When an O vacancy with added 2 F near the interface of Al2O3 on GaN(0001) (0.8 Å into the amorphous Al2O3 from interface 1, the Ga face, (0001), of GaN against Al2O3) is calculated with r²SCAN (remark: one site in one model; a lower structure may be missing; not checked against measurements), the passivation reaction energy (negative if exothermic) exchanging atoms with F2 molecules (Fermi level at mid-gap of GaN) is -8.69 eV and the passivation reaction energy (negative if exothermic) from 2 HF, releasing H2 (Fermi level at mid-gap of GaN) is -3.05 eV.